H-terminated Si(111) (one H per top-layer Si atom), surface Si atom (bonded to 3 Si, and to F of the adsorbate; 0.1 Å below the adsorbate-free surface's top heavy atom) beside reacted XeF2 (split into Xe (with no bond to the surface), F (on Si) and HF (with H from the slab, with no bond to the surface)), adsorbate coverage of 0.87 per nm² by r2SCAN+rVV10 (remark: other products may be lower) => shortest Si–Si bond 2.34 angstrom, longest Si–Si bond length 2.35 angstrom, Si(surface)-F(adsorbate) bond distance 1.65 angstrom